Simulation summary

We ran r²SCAN+rVV10 on monoclinic AlCdCuS₃ in Cm and found that its density is 4.09 g/cm^3, its energy relative to the most stable decomposition products is 26 meV atom⁻¹ and its cohesive energy is 3.95 eV per atom. We ran r²SCAN+rVV10 on orthorhombic lanthanum scandium oxide in Pnma and found that its density is 5.83 g/cm^3, its energy relative to the most stable decomposition products is -72 meV atom⁻¹ and its cohesive energy is 7.28 eV per atom. Experiment gives LaScO3 (Pnma) a density of 5.786 g/cm³ (perovskite, from unit-cell volume). When rhombohedral NiGeO₃ in R3̄ is calculated with r²SCAN+U, the density is 6.18 g/cm^3 and the energy relative to the most stable decomposition products is 25 meV atom⁻¹. We ran r2SCAN on orthorhombic germanous oxide in P2₁2₁2₁ and found that its density is 4.74 g/cm^3, its energy relative to the most stable decomposition products is 186 meV atom⁻¹ and its cohesive energy is 4.51 eV per atom.